Computed values

crystal, space group, system, functional, formation energy per atom [eV/atom]
monoclinic TiVMoTe4 (titanium vanadium molybdenum telluride), #8, -, r²SCAN, -0.54
hcp Dy, -, non-spin-polarized, r²SCAN, 0.00